Compound & Case & Functional & Remark & Result \\
\hline
corundum (aluminum(III) oxide) & missing aluminum atom (v$_\text{Al}$), most stable geometry for each charge state & HSEsol & the supercell may bias an open shell's anisotropy; not checked against measurements & ∂E^f/∂ε$_{biax}$, (001) plane, tensile ε > 0, q = -1, E$_F$ = VBM -146 meV/%; dE_f/dε for uniaxial stress ∥ [100] (ε > 0 in tension, q = -1, E$_F$ = E$_{VBM}$, min. over orientations) -64 meV/%; maximum strain derivative of the defect formation energy over orientations, uniaxial tension along [100], charge state -1, Fermi level at the VBM -37 meV/% \\
zinc blende Ge$_{0.5}$Si$_{0.5}$ & copper substituting for silicon (Cu$_\text{Si}$) & DFT-HSE06 & a lower state may be missing; this method missed its lab check on levels & emission FWHM at 300 K for electron capture in charge state 0 0.22 eV \\
the gas-phase dissociative ionization e⁻ + AsHEt → AsEt⁺ + H + 2 e⁻ & - & r2SCAN-D4//ωB97X-D3(BJ) & not checked against measurements & minimum energy thermochemically required for the reaction at 0 K 11.42 eV \\
pristine Ru(0001) slab & band of the Al-Cl stretch of Cl bonded to Al and Ru (one mode per cell) at the reacting site after the step AlCl3 → AlCl2* + Cl*, 1.0 nm² surface cell & DFT-PBEsol & not checked against measurements; the product may have lower forms & IR intensity per cell from the dynamic dipole normal to the surface 4.0 km/mol \\
gas-phase reaction IrCp(C2H4)2 → Ir(C2H4)2 + Cp & - & a collision-limit estimate on ωB97M(2)//PBE0-D3(BJ) & not checked against measurements; far from the other functionals & log10 of the upper limit to the high-pressure-limit rate constant (s⁻¹) at 200 °C -23.7; log10 of the upper limit to the high-pressure-limit rate constant (s⁻¹) at 300 °C -16.1; log10 of the upper limit to the high-pressure-limit rate constant (s⁻¹) at 400 °C -10.7 \\
free-standing (001) slab of polar orthorhombic (Pca21) ZrO$_2$ with 6 cation layers & 27 Å² surface cell, each face with 1 O replaced at 2 F per O, polar along [001], faces identified by polarization as cut & LDA on r2SCAN+rVV10 geometries & not checked against measurements; the film left that phase as it relaxed, and what it became depends on the search & area-normalized excess energy ΔE/2A (average of both faces, relative to the crystal and free HF and H$_2$O at 0 K) -0.101 J/m²; relative energy ΔE with the bulk m-phase (P21/c) and isolated HF and H$_2$O at 0 K as reference states 12.1 meV per cation; difference in vacuum energy level, positively poled face minus negatively poled face 0.00 eV \\
breaking of the B–O bond in the [B(OH)$_2$F-OSiH$_3$]⁻ cluster model of borosilicate glass by aqueous OH⁻ & with 3 extra water molecules treated explicitly, 1 mol L⁻¹ etchant, via a dissociative pathway & DLPNO-CCSD(T)/CBS//B3LYP-D4 plus ωB97M-V/SMD solvation & this method missed its lab check; the change with temperature is unreliable; continuum solvation is poor at so high a charge & log10 of the pseudo-first-order Eyring rate constant per bond in s⁻¹ at 80 °C and 1 mol/L etchant -1.2 \\
Sn on Ga's site with added F near the interface of amorphous SiO2 on amorphous InGaZnO4 (model 2) & 2.5 Å into the amorphous InGaZnO4 from interface 1 & DFT-HSE06 & one site in one model; the glass itself may hold the carrier; includes a wider rearrangement of the stack; its depth differs with its charge; this method missed its lab check & (+2/0) charge transition level above the VBM of amorphous InGaZnO$_4$ 0.55 eV \\
Σ5 (790)/(11 -3 0)[001] asymmetric tilt grain boundary in bcc Ta & - & r2SCAN + Landauer transport & this method missed its lab check & resistance–area product (RA) 0.792 fΩ m²; average electron reflection coefficient, incident from the (790) grain 57.5 %; average electron reflection coefficient, incident from the (11 $\bar{3}$ 0) grain 58.6 %; specific Landauer conductance (per unit area) 0.7325 ×10¹⁵ S/m² \\
CoCp(CO)2 adsorbed on bare TiN(100) & non-dissociative adsorption, θ = 0.86 nm⁻² & r2SCAN+rVV10 & partly dissociated, with a bond stretched by over 18% & minimum Co-Ti distance between adsorbate Co and surface Ti 2.69 Å; minimum C-Ti distance between adsorbate C and surface Ti 2.31 Å; minimum Co-N distance between adsorbate Co and surface N 1.93 Å; largest change in Co-C bond length on adsorption 1.539 Å; largest change in carbon-carbon bond length on adsorption -0.066 Å; largest change in C-O bond length on adsorption 0.016 Å \\
Mg and Ta co-doped wurtzite AlN (25% and 12.5% of cation sites, respectively) & (0001)-oriented film at -3% biaxial strain, single Al$_{30}$Mg$_{12}$Ta$_6$N$_{48}$ special quasirandom structure & r2SCAN+rVV10 & this method missed its lab check & thickness-mode electromechanical coupling coefficient kt² 5.3 % \\
B solute at the bcc Mo Σ17(530)[001] STGB & with 1.15 solute atoms per square nanometre & DFT-PBEsol & the same calculation in r2SCAN missed its lab check & most negative segregation energy among the sites, from the most stable site in bulk Mo (negative = attractive) -3.19 eV \\
hydrogenated amorphous silicon-carbon alloy (a-SiC:H) with 42 at.% H (model composition Si$_{40}$C$_{44}$H$_{60}$) & one NH3 molecule, single-cell bottleneck, ring: 9 Si + 9 C, centre to nearest atom of unperturbed glass: 1.63 Å, shortest contact: H–H 1.81 Å & PBE0-D3(BJ) on r2SCAN+rVV10 geometries & not checked against measurements; the glass is a bond-switching model & energy barrier for permeation from the gas phase to the highest saddle point on the most favourable path through the glass 1.12 eV; diffusion energy barrier ΔE$_{diff}$ (top of the easiest pathway through the glass, with the lowest-energy site as zero) 1.60 eV \\
the gas-phase dissociative ionization e⁻ + SiMeCl → SiCl⁺ + CH3 + 2 e⁻ & - & CCSD(T)//ωB97X-D3(BJ) & not checked against measurements & minimum energy thermochemically required for the reaction at 0 K 10.41 eV \\
hydrogenated amorphous silicon nitride (SiN:H) with 20% H (modelled as Si44N62H26) & reaction Si-H + H2S → Si-SH + H2 of one molecule with one Si-H bond, at one 1.47 Å bond picked for a low transition state, with the attacked Si bonded to 1 H and 3 N, and the leaving H to 1 Si & PBE0-D3(BJ) on r2SCAN+rVV10 geometries & barely checked against measurements; the glass is a bond-switching model; other bonds change too; probably about 0.2 eV too low, to judge by coupled cluster on molecules & saddle-point energy (isolated molecule + pristine glass taken as zero) 1.30 eV; E$_{TS}$ − E(lowest state of the molecule beside the bond) 2.10 eV \\
clean Cu(111) compared with amorphous SiO$_2$ with an OH density of 4.1 nm⁻² & initial uptake of HfCl4 with no inhibitor, p$_{precursor}$ = 10 Pa & transition-state theory on r2SCAN+rVV10 (no better than guessing on published processes) & this method missed its lab check on sticking probabilities; first steps on ideal surfaces, not a film's selectivity; one patch of a glass that a learned potential made; the limits are for a further step that takes 1 s or no time; the slab has a lower form; this approach missed its lab check on selectivity & lower limit of log_10[R$_{uptake}$(Cu(111))/R$_{uptake}$(SiO$_2$)] at 150 °C -3.0; lower limit of log_10[R$_{uptake}$(Cu(111))/R$_{uptake}$(SiO$_2$)] at 250 °C -5.5; lower limit of log_10[R$_{uptake}$(Cu(111))/R$_{uptake}$(SiO$_2$)] at 350 °C -7.1; upper limit of the log10 uptake-rate ratio Cu(111)/SiO$_2$ at 150 °C 0.0; upper limit of the log10 uptake-rate ratio Cu(111)/SiO$_2$ at 250 °C 0.0; upper limit of the log10 uptake-rate ratio Cu(111)/SiO$_2$ at 350 °C 0.0 \\
non-crystalline InGaZnO$_4$ formed by cooling at 270 kelvin per picosecond & O atom (bonded to 1 In, 1 Ga and 2 Zn; 3.25 Å from the defect) at interstitial H (charge -1; as H on metal; nearest metals In at 1.9 Å, In at 1.9 Å, Zn at 2.9 Å, Ga at 3.1 Å and Zn at 3.7 Å) & LAK on r2SCAN geometries & such values missed their lab check; a learned potential made the glass; usually not the lowest form at this charge & ¹⁷O NMR quadrupolar coupling parameter C_Q 2.47 MHz \\
hydroxylated hexagonal-phase La$_2$O$_3$ (0001) (OH coverage = 10.0 nm⁻²) & reaction O-H* + Ta(NtBu)(NEt2)3 → O-Ta(NtBu)(NEt2)2* + HNEt2 (first ligand exchange), 1.20 nm² supercell & HSE06-D3(BJ)//r2SCAN+rVV10 & r2SCAN+rVV10 missed its lab check on barriers; crowded by its periodic images & forward reaction barrier from the adsorbed state 0.36 eV; apparent barrier referenced to separated reactants -1.54 eV; barrier for the back reaction of the adsorbed products 0.16 eV \\
dissociative attachment process e + HfOI$_2$ → I⁻ + HfOI in the gas phase & - & PBE0-D3(BJ)//ωB97X-D3(BJ) & not checked against measurements & minimum energy thermochemically required for the reaction at 0 K 0.59 eV \\
4H-carborundum & molybdenum substituting for silicon (Mo$_\text{Si}$), quasi-cubic Si site, spin moment 1 μB in charge state +1 and 2 μB in charge state 0 & DFT-HSE06 & such values missed their lab check & structural relaxation energy of the q = +1 state from the atomic positions of the q = 0 state 0.34 eV; Huang–Rhys factor S for relaxation in charge state +1 from the geometry of charge state 0 4.1; effective vibrational energy ħΩ of the charge +1 state along the +1/0 configuration coordinate 73 meV; structural relaxation energy of the q = 0 state from the atomic positions of the q = +1 state 0.33 eV; Huang–Rhys factor S for relaxation in charge state 0 from the geometry of charge state +1 4.1; effective vibrational energy ħΩ of the charge 0 state along the +1/0 configuration coordinate 72 meV \\
CH$_3$-terminated α-cristobalite SiO$_2$(101) (4.9 Si-CH$_3$/nm²) & F atom (in F2N; bonded to N; one of 2 alike) of reacted NF3 (split into CH3F2N (with CH3 from the slab, with no bond to the surface) and F (on Si)), θ = 0.61 nm⁻² & PBEsol ΔSCF on r2SCAN+rVV10 geometries & its lab check passed, but had no case like this; other products may be lower & F 1s core-electron binding energy (CEBE) from the adsorbate-free substrate's vacuum level on a scale anchored to one measured line 691.97 eV \\
interstitial N at the coincidence interface of Si-terminated NiSi2(111) with Ta-terminated WC-type TaN(0001) & one solute atom per 0.88 nm², matched at 7:12 surface cells, rotated by 10.9°, TaN strained by -1% and -1% & DFT-r2SCAN & this method missed its lab check; an idealized interface, with no sites tried inside the TaN; the host has moments that may be an artifact; the conductor would break within itself first & Δ(2γ_int) per solute atom in the Rice-Wang model, solute on the NiSi$_2$ fracture surface (negative = embrittling) 1.61 eV; change in work of separation per unit area, solute on the NiSi$_2$ fracture surface 0.29 J/m² \\
H$_2$O on pristine cubic (bixbyite) Y$_2$O$_3$(111) & non-dissociative adsorption, θ = 0.52 nm⁻² & RPBE-D3//r2SCAN+rVV10 & at best metastable, as a reacted form is lower in r2SCAN+rVV10 & adsorption energy, negative when adsorption is favourable -0.81 eV \\
addition channel of the gas-phase RuO$_4$ + CH$_3$OH reaction leading to RuO$_2$(OHCH$_2$O)(OH) & - & transition-state theory with Eckart tunneling on r2SCAN-D4//ωB97X-D3(BJ) & not checked against measurements; spin-contaminated; may be far slower at low pressure & log₁₀ of the rate coefficient in cm³ molecule⁻¹ s⁻¹ at 100 °C in the high-pressure limit -18.8; log₁₀ of the rate coefficient in cm³ molecule⁻¹ s⁻¹ at 200 °C in the high-pressure limit -17.5; log₁₀ of the rate coefficient in cm³ molecule⁻¹ s⁻¹ at 300 °C in the high-pressure limit -16.7; log₁₀ of the rate coefficient in cm³ molecule⁻¹ s⁻¹ at 400 °C in the high-pressure limit -16.0 \\